{"formula": "CaMn2GeN4", "sg": "Pc", "xc": "r²SCAN", "remark": "the magnetic order is undecided", "net spin moment [μ_B/atom]": 0.18}
{"formula": "Sc16RuGa6Al8Si", "sg": "Fm-3m", "xc": "r²SCAN", "compression modulus [GPa]": 87}
{"formula": "Nb", "xc": "r²SCAN", "density [g/cm3]": 8.57, "atomisation energy per atom [eV atom⁻¹]": 6.43, "N(EF) [per eV per atom]": 1.418, "experiment": "density 8.57 g/cm³ (at STP), cohesive energy 7.476 eV per atom (bcc, heat of sublimation)"}
{"formula": "ZrZnBi2", "sg": "P6mm", "xc": "r2SCAN+rVV10", "net spin moment [μ_B/atom]": 0.00}
{"formula": "CsRb3CaCr3Br6Cl6", "sg": "P1", "xc": "r2SCAN+rVV10", "compression modulus [GPa]": 24}
{"formula": "CuNi2O4", "sg": "C2/c", "xc": "r2SCAN+U", "stabilization energy of the best altermagnetic state over the best non-altermagnetic state [meV per magnetic atom]": -0.4}
{"formula": "In7Si2", "sg": "Cmce", "xc": "r²SCAN", "density [g/cm3]": 6.26, "atomisation energy per atom [eV atom⁻¹]": 2.86, "N(EF) [per eV per atom]": 0.37}
{"formula": "CsMn2SbBr2", "sg": "P222", "xc": "r²SCAN", "maximum local magnetic moment [Bohr magnetons]": 4.41, "magnetisation μ0M [T]": 0.00, "energy advantage of parallel spin alignment over the best alternative arrangement [meV per magnetic atom]": -211}